First-principles data

Crystal, Space group, System, Theory, Remark, Formation energy [eV]
MgSc2Sn, #123, "V_Sn⁰, 32-atom supercell, elemental reference states", HSE06, doubtful: it includes the strain energy of another functional's geometry, 3.8
In2Ga5P4As3, #8, "V_P⁰ (site 3 of 4), 28-atom supercell, elemental reference states", vdW-DF3-opt1, doubtful: it includes the strain energy of another functional's geometry, 3.3
ordered In0.125Ga0.875P0.875As0.125, #8, "As_i⁰, 32-atom supercell, elemental reference states", PBEsol, -, 3.7
Ge6SiC, #1, "V_Ge⁰ (site 6 of 6), 32-atom supercell, elemental reference states", PET-OMat-S (machine-learned potential), -, 1.0